Calculated properties

Ti<sub>3</sub>TaNb<sub>2</sub>W<sub>3</sub>Al<sub>3</sub> (No. 35)
functional: rev-vdW-DF2
remark: doubtful: it includes the strain energy of another functional's geometry
ΔH<sub>mix</sub> relative to TiNbWAl (P4mm) and TiTaWAl (P4mm): 0.597 meV per atom